Computed values

Formula; Space group; System; Method; Remark; Highest optical phonon frequency at Γ [cm⁻¹]
Au1 Rb1 Se1; Cmcm; +1% (001) biaxial strain; DFT (PBEsol); without LO-TO splitting; 236
Au2 In1 Mg1; Fm-3m; -; DFT (PBEsol); without LO-TO splitting; 208
WRu5Al4; P4/mmm; -; PET-OMAD-S (machine-learned potential); without LO-TO splitting; 357
Ag2 Ga3 Zn3; R32; -; PET-OMat-S (machine-learned potential); without LO-TO splitting; 226
Au5 In1; P2/m; -; PET-OMat-S (machine-learned potential); "doubtful; without LO-TO splitting"; 126
Ca1 Sr4 Zn1; P4/mmm; -; HSE06 hybrid DFT; without LO-TO splitting; 124
As1 B1 Hf2; Cmcm; -; HSE06 hybrid DFT; without LO-TO splitting; 497
As1 I1 Se1; C2/m; -; MACE-MPA-0+D3(BJ) (machine-learned potential); without LO-TO splitting; 253